crystal; space group; case; theory; calculated smallest direct gap [eV]
HfSnO4; Cmmm; -1.5% biaxial strain in the (001) plane; PW91; 2.476